SnF2 (space group P4_12_12, no. 92), (001) facet, 10.6 Å thick film
functional: DFT (PBE)
surface formation energy: 0.1 J m⁻²